r²SCAN run on gallium zinc oxide (amorphous, 1 Ga per 2 Zn), Zn atom (bonded to 4 O; 3.70 Å from the defect) at an O vacancy with one H 2.1 Å away (charge +1; as H on metal; the missing O was bonded to 3 Ga; the metals nearest to the vacant site are Ga at 1.9 Å, Ga at 2.2 Å, Ga at 2.4 Å, Zn at 2.6 Å and Zn at 2.7 Å) (remark: not checked against measurements; a learned potential made the glass; without the cell's charged background, about 0.2 eV higher per unit of positive charge; with the core hole its sign may differ) finished: initial-state contribution to the Zn 1s binding energy shift from the average over Zn atoms in the defect-free film = -0.19 eV, initial-state Zn 1s core-level shift (CLS) from the same atom's binding energy in the pristine structure = 0.15 eV